When Sn at the Sb position (SnSb) in rhombohedral GaY8Sb3Te4 [R-3m] (1 of 6 replaced) is calculated with r²SCAN, the N(E) within ~0.4 eV of EF is 0.270 states/eV per atom.
When a neutral Ca vacancy in CaScS2 [R-3m] (28-atom cell, from the pure elements) is calculated with PET-OMat-S (machine-learned potential), the defect formation energy is 1.42 eV.